formula  space group  functional  mean electronic relative permittivity  long-wavelength refractive index (mean over directions)  birefringence (extraordinary less ordinary index)
Rb₄SeSO₆  No. 156  r²SCAN+D3(BJ)  2.518  1.587  -0.040